Computed values

gaseous MnCl(CO)2, name: dicarbonylchloromanganese | B2GP-PLYP-D3(BJ)//ωB97X-D3(BJ) (remark: not checked against measurements; a ground state's spin is unsure; spin-contaminated) | anion vertical detachment energy 2.06 eV